1. Y$_{2}$Au$_{3}$Al$_{4}$Sn (P$\bar{4}$m2, #115): r²SCAN ρλ along the worst axis 33.3 ×10⁻¹⁶ Ω m²
2. ytterbium ruthenate (Fd$\bar{3}$m, #227): r²SCAN absolute value of the spin moment μ$_{S}$ at the Yb site (SOC included) 0.75 μ_B, absolute value of the spin moment μ$_{S}$ at the Ru site (SOC included) 1.22 μ_B
3. Mn$_{3}$Ni$_{4}$Ga (I4/mmm, #139): r²SCAN shear elastic modulus 66.8 GPa, elastic modulus (E) 175 GPa, Poisson's ratio 0.31, ρ$_{calc}$ 7.97 g/cm³, hydrostatic bulk modulus 154 GPa, universal elastic anisotropy (A$_{U}$) 5.1
4. Sc$_{2}$ZrRh$_{3}$Ge$_{3}$ (Amm2, #38): r²SCAN occupation n_4s per Ge atom 1.3, occupied Ge 4s band center relative to the Fermi level -9.47 eV, occupation n_4p per Ge atom 3.1, occupied Ge 4p band center relative to the Fermi level -3.40 eV
5. chromium diphosphide (Cmc2$_{1}$, #36): r²SCAN volume 12.8 Å3/atom
6. K2Cu(SeO4)2·6H2O (P21/c): r²SCAN elastic stiffness constant C$_{44}$ 9.0 GPa, elastic stiffness constant C$_{55}$ 13.8 GPa, elastic stiffness constant C$_{66}$ 9.1 GPa, elastic stiffness constant C$_{15}$ -5.3 GPa, elastic stiffness constant C$_{25}$ -2.5 GPa, elastic stiffness constant C$_{35}$ -1.8 GPa
7. RuOF$_{2}$ (Immm, #71): HSE06 largest magnitude of the magnetisation integrated over one Ru-centred atomic sphere 0.78 μ_B
8. La$_{2}$PdAl (P4/mmm, #123): r²SCAN occupation n_3p per Al atom 1.9, occupied Al 3p band center relative to the Fermi level -1.41 eV
9. Ba$_{2}$PbF$_{8}$ (Cm, #8): r²SCAN principal component of the electric field gradient at the barium site -11.0 ×10²¹ V/m², Ba quadrupolar asymmetry parameter η$_{Q}$ 0.39, magnitude of e²qQ/h at the Ba site 63.0 MHz, highest ν$_{NQR}$(Ba) 32.3 MHz, principal component of the electric field gradient at the lead site 27.1 ×10²¹ V/m², Pb quadrupolar asymmetry parameter η$_{Q}$ 0.04
10. Nd(BF$_{4}$)$_{3}$ (P6$_{3}$/m, #176): r²SCAN volume 12.7 Å3/atom
11. MgAg4Sb (C2/m), 121Sb Mössbauer spectrum: r²SCAN δ$_{IS}$ (Sb, rel. to InSb) -1.94 mm/s, quadrupolar coupling constant at the Sb nucleus 5.63 mm/s, principal component of the electric field gradient at the antimony site -12.8 ×10²¹ V/m², Sb quadrupolar asymmetry parameter η$_{Q}$ 0.32
12. WCrAl (Pnma, #62): r²SCAN absolute value of the spin moment μ$_{S}$ at the W site (SOC included) 0.49 μ_B, absolute value of the spin moment μ$_{S}$ at the Cr site (SOC included) 1.70 μ_B